DFT results

According to MS2, the rock-salt CaSe (110) surface (6.2 Å thin film) (remark: doubtful: it includes the strain energy of another functional's geometry) has a surface energy of 0.95 J/m2.

According to PBEsol+D3(BJ), the ordered Mg0.2Zn0.8S (11-20) surface (R3m) (3.8 Å thin film) (remark: doubtful: it includes the strain energy of another functional's geometry) has a surface energy of 0.76 J/m2.

According to PET-MAD-S 1.6+D3(BJ) (machine-learned potential), the CsCl-type KI (110) surface (6.1 Å thin film) has a surface energy of 0.23 J/m2. In experiments on KI (Fm-3m), the surface energy is 0.139 J/m² ((001) face, extrapolated to 0 K, cleavage or contact angle).

According to RPBE, the α-cristobalite SiO2 (001) surface (10.7 Å thin film) (remark: doubtful: it includes the strain energy of another functional's geometry) has a surface energy of 1.81 J/m2. Experiment gives SiO2 (amorphous) a mean surface energy of 0.26 J/m² (296 K, total surface energy (enthalpy), heat of solution).